Simulation summary

DFT (r2SCAN) gives the 197Au nuclear gamma resonance (NGR) spectrum of Mg<sub>2</sub>Pd<sub>4</sub>AuBi (R-3m) a Mössbauer quadrupole splitting of gold of -0.25 mm/s, an Au-site V<sub>zz</sub> of -2.37 ×10²¹ V/m² and an EFG asymmetry (Au) of 0.00. DFT (r2SCAN) gives the 197Au Mössbauer spectrum of Ca4PdAu (C2/c) a Mössbauer quadrupole splitting of gold of 0.90 mm/s, an Au-site V<sub>zz</sub> of 8.41 ×10²¹ V/m² and an EFG asymmetry (Au) of 0.18. DFT (r2SCAN) gives the 193Ir nuclear gamma resonance (NGR) spectrum of VNi<sub>6</sub>Ir (Amm2) a Mössbauer quadrupole splitting of iridium of -1.24 mm/s, an Ir-site V<sub>zz</sub> of -7.54 ×10²¹ V/m² and an EFG asymmetry (Ir) of 0.66. DFT (r2SCAN) predicts that the 193Ir nuclear gamma resonance (NGR) spectrum of MgIrAsO<sub>6</sub> (P-31c) has a Mössbauer quadrupole splitting of iridium of 0.93 mm/s, an Ir-site V<sub>zz</sub> of 6.01 ×10²¹ V/m² and an EFG asymmetry (Ir) of 0.00. DFT (r2SCAN) predicts that the 193Ir nuclear gamma resonance (NGR) spectrum of Mg<sub>2</sub>NiIrGe<sub>2</sub> (Ibam) has a Mössbauer quadrupole splitting of iridium of -0.90 mm/s, an Ir-site V<sub>zz</sub> of -5.37 ×10²¹ V/m² and an EFG asymmetry (Ir) of 0.73. DFT (r2SCAN) gives the 197Au nuclear gamma resonance (NGR) spectrum of Rh<sub>4</sub>AuZn<sub>5</sub> (P4/mmm) a Mössbauer quadrupole splitting of gold of -1.54 mm/s, an Au-site V<sub>zz</sub> of -14.5 ×10²¹ V/m² and an EFG asymmetry (Au) of 0.00. DFT (r2SCAN) predicts that the 197Au Mössbauer spectrum of Ba2Au2In (P4/mbm) has a Mössbauer quadrupole splitting of gold of 2.87 mm/s, an Au-site V<sub>zz</sub> of 26.4 ×10²¹ V/m² and an EFG asymmetry (Au) of 0.39. DFT (r2SCAN) gives the 193Ir nuclear gamma resonance (NGR) spectrum of MnNi<sub>6</sub>Ir<sub>2</sub> (P-1) a Mössbauer quadrupole splitting of iridium of -0.58 mm/s, an Ir-site V<sub>zz</sub> of -3.37 ×10²¹ V/m² and an EFG asymmetry (Ir) of 0.84. DFT (r2SCAN) gives the 197Au nuclear gamma resonance (NGR) spectrum of Pd<sub>5</sub>AuAl<sub>6</sub> (Cmmm) a Mössbauer quadrupole splitting of gold of -0.12 mm/s. DFT (r2SCAN) gives the 193Ir nuclear gamma resonance (NGR) spectrum of LaIrAl<sub>5</sub> (P4/mmm) a Mössbauer quadrupole splitting of iridium of 0.10 mm/s, an Ir-site V<sub>zz</sub> of 0.65 ×10²¹ V/m² and an EFG asymmetry (Ir) of 0.00. DFT (r2SCAN) predicts that the 197Au nuclear gamma resonance (NGR) spectrum of SrAuScS<sub>3</sub> (Pnma) has a Mössbauer quadrupole splitting of gold of 2.47 mm/s, an Au-site V<sub>zz</sub> of 23.3 ×10²¹ V/m² and an EFG asymmetry (Au) of 0.10. DFT (r2SCAN) predicts that the 193Ir nuclear gamma resonance (NGR) spectrum of La<sub>2</sub>IrZn<sub>5</sub> (Cmcm) has a Mössbauer quadrupole splitting of iridium of 4.53 mm/s, an Ir-site V<sub>zz</sub> of 29.4 ×10²¹ V/m² and an EFG asymmetry (Ir) of 0.05. DFT (r2SCAN) gives the 193Ir nuclear gamma resonance (NGR) spectrum of Sc<sub>4</sub>IrZn<sub>2</sub>Ga (R-3m) a Mössbauer quadrupole splitting of iridium of 0.63 mm/s, an Ir-site V<sub>zz</sub> of 4.08 ×10²¹ V/m² and an EFG asymmetry (Ir) of 0.00. DFT (r2SCAN) gives the 193Ir nuclear gamma resonance (NGR) spectrum of Ca<sub>3</sub>IrGe<sub>3</sub> (Cmcm) a Mössbauer quadrupole splitting of iridium of 2.95 mm/s, an Ir-site V<sub>zz</sub> of 17.6 ×10²¹ V/m² and an EFG asymmetry (Ir) of 0.73. DFT (r2SCAN) gives the 193Ir Mössbauer spectrum of LiCm2IrO6 (P21/c) a Mössbauer quadrupole splitting of iridium of 2.94 mm/s, an Ir-site V<sub>zz</sub> of 18.5 ×10²¹ V/m² and an EFG asymmetry (Ir) of 0.44. DFT (r2SCAN) predicts that the 197Au Mössbauer spectrum of Y5Au2Bi (I4/mcm) has a Mössbauer quadrupole splitting of gold of -2.17 mm/s, an Au-site V<sub>zz</sub> of -19.3 ×10²¹ V/m² and an EFG asymmetry (Au) of 0.61. DFT (r2SCAN) predicts that the 197Au nuclear gamma resonance (NGR) spectrum of AuIn<sub>8</sub>Sn<sub>2</sub> (C2/m) has a Mössbauer quadrupole splitting of gold of -0.78 mm/s, an Au-site V<sub>zz</sub> of -7.34 ×10²¹ V/m² and an EFG asymmetry (Au) of 0.08. DFT (r2SCAN) predicts that the 193Ir nuclear gamma resonance (NGR) spectrum of Ca<sub>2</sub>Ag<sub>2</sub>IrO<sub>6</sub> (C2/m) has a Mössbauer quadrupole splitting of iridium of -4.49 mm/s, an Ir-site V<sub>zz</sub> of -28.9 ×10²¹ V/m² and an EFG asymmetry (Ir) of 0.21. DFT (r2SCAN) predicts that the 197Au Mössbauer spectrum of GdAuSn (P63mc) has a Mössbauer quadrupole splitting of gold of 0.47 mm/s, an Au-site V<sub>zz</sub> of 4.43 ×10²¹ V/m² and an EFG asymmetry (Au) of 0.00. DFT (r2SCAN) gives the 197Au nuclear gamma resonance (NGR) spectrum of Ba<sub>3</sub>Sr<sub>3</sub>Ag<sub>2</sub>Au (P-62m) a Mössbauer quadrupole splitting of gold of 0.31 mm/s, an Au-site V<sub>zz</sub> of 2.96 ×10²¹ V/m² and an EFG asymmetry (Au) of 0.00. DFT (r2SCAN) predicts that the 197Au Mössbauer spectrum of BaMgAuZn2 (Imm2) has a Mössbauer quadrupole splitting of gold of -1.99 mm/s, an Au-site V<sub>zz</sub> of -16.8 ×10²¹ V/m² and an EFG asymmetry (Au) of 0.86. DFT (r2SCAN) gives the 197Au nuclear gamma resonance (NGR) spectrum of BaCuAuSn<sub>2</sub> (I-4m2) a Mössbauer quadrupole splitting of gold of -0.25 mm/s, an Au-site V<sub>zz</sub> of -2.37 ×10²¹ V/m² and an EFG asymmetry (Au) of 0.00. DFT (r2SCAN) predicts that the 193Ir nuclear gamma resonance (NGR) spectrum of Sc<sub>2</sub>IrAl (P4/mmm) has a Mössbauer quadrupole splitting of iridium of -1.43 mm/s, an Ir-site V<sub>zz</sub> of -9.30 ×10²¹ V/m² and an EFG asymmetry (Ir) of 0.00. DFT (r2SCAN) gives the 197Au nuclear gamma resonance (NGR) spectrum of Pd<sub>9</sub>AuSn<sub>2</sub> (P4/mmm) a Mössbauer quadrupole splitting of gold of 0.28 mm/s, an Au-site V<sub>zz</sub> of 2.62 ×10²¹ V/m² and an EFG asymmetry (Au) of 0.00. DFT (r2SCAN) predicts that the 197Au nuclear gamma resonance (NGR) spectrum of Ag<sub>5</sub>Au<sub>2</sub>Zn<sub>12</sub> (C2/m) has a Mössbauer quadrupole splitting of gold of 0.88 mm/s, an Au-site V<sub>zz</sub> of 7.67 ×10²¹ V/m² and an EFG asymmetry (Au) of 0.70. DFT (r2SCAN) gives the 193Ir nuclear gamma resonance (NGR) spectrum of CuSnIrS<sub>4</sub> (Imma) a Mössbauer quadrupole splitting of iridium of 1.25 mm/s, an Ir-site V<sub>zz</sub> of 7.57 ×10²¹ V/m² and an EFG asymmetry (Ir) of 0.67. DFT (r2SCAN) gives the 197Au Mössbauer spectrum of Pt3AuZn8 (I4/mmm) a Mössbauer quadrupole splitting of gold of -0.10 mm/s, an Au-site V<sub>zz</sub> of -0.98 ×10²¹ V/m² and an EFG asymmetry (Au) of 0.00. DFT (r2SCAN) gives the 193Ir Mössbauer spectrum of Ni2IrZn4 (I4/mmm) a Mössbauer quadrupole splitting of iridium of 1.70 mm/s, an Ir-site V<sub>zz</sub> of 11.0 ×10²¹ V/m² and an EFG asymmetry (Ir) of 0.00. DFT (r2SCAN) gives the 197Au Mössbauer spectrum of Pt2AuZn6 (C2/m) a Mössbauer quadrupole splitting of gold of 1.57 mm/s, an Au-site V<sub>zz</sub> of 14.6 ×10²¹ V/m² and an EFG asymmetry (Au) of 0.30. DFT (r2SCAN) gives the 197Au nuclear gamma resonance (NGR) spectrum of Sr<sub>2</sub>Ag<sub>3</sub>AuZn<sub>4</sub> (P-4m2) a Mössbauer quadrupole splitting of gold of 2.08 mm/s, an Au-site V<sub>zz</sub> of 19.6 ×10²¹ V/m² and an EFG asymmetry (Au) of 0.00. DFT (r2SCAN) gives the 197Au nuclear gamma resonance (NGR) spectrum of Sc<sub>4</sub>AuSnN<sub>2</sub> (P-6m2) a Mössbauer quadrupole splitting of gold of -3.54 mm/s, an Au-site V<sub>zz</sub> of -33.3 ×10²¹ V/m² and an EFG asymmetry (Au) of 0.00. DFT (r2SCAN) predicts that the 197Au nuclear gamma resonance (NGR) spectrum of La<sub>2</sub>Ir<sub>3</sub>AuGe<sub>4</sub> (P-4m2) has a Mössbauer quadrupole splitting of gold of 1.14 mm/s, an Au-site V<sub>zz</sub> of 10.7 ×10²¹ V/m² and an EFG asymmetry (Au) of 0.00.